First-principles data

[r²SCAN ΔSCF on r²SCAN+rVV10 geometries] clean NiAl(110), C atom (in C4F4; bonded to 2 F and C) of reacted hexafluorobutadiene (split into 2 × F (on Al) and C4F4 (on Al and Ni)), adsorbed at a surface density of 1.08 × 10¹⁴ per cm² (remark: its lab check passed, but had no case like this; other products may be lower): core-level C 1s binding energy (from the Fermi level, calibrated to one measured line) = 287.99 eV